DFT results

FSG (SiOF) with 7 at.% F (modeled as Si36F8O68), reaction Si-F + H2O → Si-OH + HF of one molecule with one Si-F bond, at one 1.58 Å bond picked as typical, with the attacked Si bonded to F at 1.58, O at 1.60, O at 1.60 and O at 1.63 Å, and the leaving F to 1 Si, in the product; r²SCAN+rVV10 (remark: the glass is a bond-switching model); interatomic distance from the attacked Si center to the O of the reacting molecule: 1.61 angstrom
hydrogenated amorphous silicon carbide (SiC:H) with 42% H (modelled as Si40C44H60), reaction Si-H + H2O → Si-OH + H2 of one molecule with one Si-H bond, at one 1.48 Å bond picked as typical, with the attacked Si bonded to H at 1.48, C at 1.92, C at 1.93 and C at 2.03 Å, and the leaving H to 1 Si, in the product; r²SCAN+rVV10 (remark: the glass is a bond-switching model); interatomic distance from the attacked Si center to the O of the reacting molecule: 1.66 angstrom
organosilicate glass (SiCOH) with two methyl groups to three Si (modelled as Si27C18O45H54), reaction Si-CH3 + CH3OH → Si-OCH3 + CH4 of one molecule with one Si-CH3 bond, at one 1.83 Å bond picked as typical, with the attacked Si bonded to 3 O and 1 C, and the leaving C to 3 H and 1 Si at angles of 109°, 111° and 112° to the bond, in the product; r²SCAN+rVV10 (remark: the glass is a bond-switching model); interatomic distance from the attacked Si center to the O of the reacting molecule: 1.62 angstrom